Q: What does PBEsol+D3(BJ) give for MgCdZn2TeS3 [Cm] (remark: doubtful: it includes the strain energy of another functional's geometry)?
A: The energy of mixing from MgCdZn2S4 and MgCdZn2Te4 in the Cm structure is 29.66 meV/atom.